First-principles data

- tetragonal Al2Co3Ti (P4/mmm): PET-OMat-S (machine-learned potential) (remark: without LO-TO splitting) top zone-centre optical mode 363 1/cm
- monoclinic TaScBa2O6 (C2/m): PBEsol formation energy -3.33 eV atom⁻¹
- In2AlP2As (Cm), at 2 GPa: r2SCAN lowest optical phonon frequency at Γ (imaginary shown as negative) 44.19 1/cm
- triclinic ZnBeGe2P2As2 (P1): r2SCAN mean atomic volume 19.8 A^3/atom
- SrPt5 (P6/mmm), -1.2% biaxial strain in the (10-10) plane: HSE06 density of states within about 0.2 eV of the Fermi energy 0.465 states/eV per atom, energy difference ΔE with respect to the unstrained lattice 5.494 meV/atom, ⟨σ∥⟩ (tension positive) -3.971 GPa
- rhombohedral ordered Sb1.5As2.5Ga (R3m): PBEsol mean atomic volume 28.6 A^3/atom
- monoclinic ZnN2F2 (C2/m), at 1 gigapascals: HSE06+D3(BJ) (remark: doubtful; without LO-TO splitting) top zone-centre optical mode 2487 1/cm
- trigonal InGeSbTe3 (P3m1): LDA mean atomic volume 28.7 A^3/atom